IrSn4, (100)-oriented slab, film thickness ~13 Å / HSE06 / electron work function 4.27 eV
tetragonal AgS2Y [P-42_1m, No. 113], (001)-oriented surface, 4.1-Å-thick slab / HISS / electron affinity χ 3.08 eV
tetragonal CdHg6MgS8 [P-42m, No. 111], S_Hg^0 defect (site 2 of 3), 32-atom supercell, referenced to the pure elements / LDA (remark: doubtful: it includes the strain energy of another functional's geometry) / formation energy 1.94 eV
NbMoPt14 [P4/mmm] / HSE12s / electronic DOS in a window of about ±0.4 eV centered on the Fermi energy 0.637 states/eV per atom
monoclinic MgNa4Se6Si2 [C2, No. 5], V_Se^0 defect (site 1 of 3), 26-atom supercell, referenced to the pure elements / r2SCAN / formation energy 2.93 eV
tetragonal La9ScSn2 [P4/mmm, No. 123], H_i^0 defect, 24 atoms per supercell / PBEsol / electronic DOS in a window of about ±0.4 eV centered on the Fermi energy 1.216 states/eV per atom
bixbyite In2O3 [Ia-3, No. 206], Y_In defect (site 2 of 2), site fraction 1/16 / HSE06 / computed widest DOS gap near the Fermi level EF 2.746 eV / computed ε(lowest unoccupied) − ε(highest occupied) 2.746 eV [lab value: undoped In2O3 (cubic bixbyite, Ia-3): optical gap = 3.75 eV]
orthorhombic Cu2S4SiZn [Pmn2_1, No. 31], Au_Cu defect, dopant: Au, 25% / M06 / computed widest DOS gap near the Fermi level EF 3.372 eV / computed ε(lowest unoccupied) − ε(highest occupied) 3.372 eV [lab value: undoped Cu2S4SiZn (orthorhombic, wurtzite-derived, Pmn21): band gap = 3.25 eV]
β-Ba2O4Ti, Sr_Ba defect (6-fold site), site fraction 1/8 / HSE06 / energy of substitution 0.09 eV
Ga2OSc4, (100)-oriented slab, approximately 8 Å thick, indexed in the ordered unit cell, with Lu on the outermost Sc sites / r2SCAN / electronic DOS in a window of about ±0.2 eV centered on the Fermi energy 0.622 states/eV per atom
monoclinic Ga3K2NaTe6 [C2/m, No. 12] / PET-MAD-S 1.6 (machine-learned potential) / elastic Debye temperature θD 168.0 K
hexagonal CaGaGeRh3 [P-6m2, No. 187], Li_Ga defect, site fraction 1/6 / PET-OMat-S (machine-learned potential) / energy of substitution 1.41 eV